Simulation summary

We ran r2SCAN on an O atom (bonded to 1 In and 2 Ga; 3.82 Å from the defect) at an O vacancy holding one H (charge -1; as H on metal; the missing O was bonded to 1 Ga and 2 Zn; nearest metals Zn at 1.8 Å, Zn at 2.5 Å, Ga at 2.7 Å, Zn at 3.4 Å and Ga at 3.8 Å) in a-InGaZnO4 at a low density of 5.53 g/cm³ (remark: not checked against measurements; a learned potential made the glass; metals trap two of the electrons, and in HSE06 such forms are almost never as stable as charge +1; without the cell's charged background, about 0.2 eV higher per unit of positive charge; with the core hole its sign may differ) and found that its initial-state O 1s core-level shift (CLS) from the mean O binding energy in the defect-free film is 0.10 eV and its initial-state ΔBE(O 1s) vs. the same atom without the defect is -0.01 eV.